First-principles data

- In$_{2}$GaAlS$_{6}$ (indium gallium aluminum sulfide) (space group P$\bar{6}$m2, hexagonal), under 1.5 GPa: r2SCAN a 3.931 angstrom, c lattice constant 15.35 angstrom, mass density 4.191 g/cm³, average nearest-neighbour interatomic distance 2.427 angstrom, shortest Al–X distance (X in the first shell) 2.270 angstrom, longest Al bond length in the first coordination shell 2.444 angstrom
- Ni, -1.5% isotropic strain within the (111) plane: r2SCAN net magnetization 0.7 μB/atom; vs experiment: unstrained Ni (Fm-3m): saturation moment per atom 0.604 μB (extrapolated to 0 K)
- yuanjiangite (AuSn), +3% [0001]/[11$\bar{2}$0] shear strain: PBEsol lowest zone-center optical phonon frequency (negative if imaginary) 53.16 cm⁻¹
- layered CoLiO2, +4.5% uniaxial strain along [0001]: GW (G0W0 from PBEsol) calculated E$_{g}$ 1.8 eV
- Ir$_{2}$GeSi$_{2}$ (space group I4/mmm, tetragonal): revPBE electronic density of states near the Fermi level (within about 0.2 eV) 0.376 states/eV per atom
- InGaO$_{3}$ (indium gallium oxide) (space group R32, rhombohedral), +1.2% isotropic strain within the (0001) plane: RPBE elastic strain energy 3.518 meV/atom, mean in-plane normal stress in the tension-positive convention 3.795 GPa
- Si$_{5}$C$_{4}$Sn (space group R3m, rhombohedral), under 5 GPa: PBEsol a 3.268 angstrom, c lattice constant 42.83 angstrom, mass density 3.863 g/cm³, average nearest-neighbour interatomic distance 1.890 angstrom, shortest Sn–X distance (X in the first shell) 2.100 angstrom, longest Sn bond length in the first coordination shell 2.100 angstrom
- PtNi3Ge2Si2 (space group Pm), -0.5% biaxial strain in the (001) plane: PBE a 5.364 angstrom, unit-cell edge length b 3.476 angstrom, c lattice constant 5.898 angstrom, mass density 8.647 g/cm³, average nearest-neighbour interatomic distance 2.352 angstrom, shortest Si–X distance (X in the first shell) 2.258 angstrom
- YLuSi$_{2}$O$_{7}$ (space group C2, monoclinic), ε_[001] = +0.8%, uniaxial: PBE (remark: doubtful) m$_{h}$* (harmonic average over directions) 2.671 m0
- Co$_{3}$Pd intermetallic (space group Pmm2, orthorhombic): r2SCAN (remark: doubtful: it includes the strain energy of another functional's geometry) formation enthalpy 0.1 eV atom⁻¹
- CdO (cadmium oxide), 2D form, under an in-plane biaxial strain of -2.4%: PBE work function φ 3.9 eV
- Al$_{3}$NP$_{2}$ (space group C222, orthorhombic): MACE-MPA-0 (machine-learned potential) (remark: without LO-TO splitting) highest phonon wavenumber at q = 0 (without LO–TO splitting) 532 cm⁻¹
- HfZrCl8 (space group P2): PET-OMAD-S+D3(BJ) (machine-learned potential) bulk modulus 14 GPa
- Fe$_{4}$GaAlB$_{4}$ (iron gallium aluminum boride) (space group Cmmm, orthorhombic), ferromagnetic: PBE net magnetization 0.5 μB/atom
- In$_{4}$Te$_{2}$SeS, 2D form, +0.75% uniaxial strain along the shortest lattice vector: HSE06@PBE calculated lowest direct bandgap 1.561 eV
- Ta$_{2}$Nb$_{3}$P$_{5}$ (tantalum niobium phosphide) (space group C2/m, monoclinic): SevenNet-l3i5 (machine-learned potential) lowest zone-center optical phonon frequency (negative if imaginary) -74.18 cm⁻¹